| Crystal | Space group | System | Method | Remark | Smallest-magnitude principal value of the ⁶⁷Zn hyperfine tensor [MHz] | Intermediate-magnitude principal value of the ⁶⁷Zn hyperfine tensor [MHz] | Largest-magnitude principal value of the ⁶⁷Zn hyperfine tensor [MHz] |
|---|---|---|---|---|---|---|---|
| InGaZnO4 | P2/m | N on O's site next to Zn on Ga's site, Ga and Zn ordered in rows, charge +1, spin 1/2, on the O site with 2 Ga and 2 Zn at a mean 1.99 Å, about Cs symmetry, nucleus: Zn with 4 O at 1.98 to 2.20 Å and 1 N at 2.20 Å, 2.2 Å from the atom with the most spin, mean of 2 alike | HSE | this charge is never the stable one; the isotropic part lacks core polarization | 7.56 | 8.77 | 19.3 |
| wurtzite ZnO | - | nitrogen at an interstitial site (N(i)), charge +2, spin 1/2, about Cs symmetry, nucleus: Zn with 3 O at 1.92 to 1.93 Å, 2.92 Å from the atom with the most spin, mean of 2 alike | HSE | this charge is never the stable one; the isotropic part lacks core polarization | 3.31 | 3.46 | 5.05 |